First-principles data

Crystal; Symmetry; Functional; Calculated band gap [eV]
NaLa(CO₃)₂; Pmc2₁, orthorhombic; HSE; 6.59
ordered CuInTe₀.₅S₁.₅; C2, monoclinic; r²SCAN; 0.34